Computed values

PdBi2 on ZnO(0001) | r2SCAN | interface energy 1.24 J/m²
AlGaN2(0001) covered by BeCo | r2SCAN | interface energy 0.85 J/m²
Hf5Si3 on Si(001), with segregated Al | r2SCAN | interface energy 0.88 J/m²
Si(110) covered by PdGe | r2SCAN | interface energy 0.51 J/m²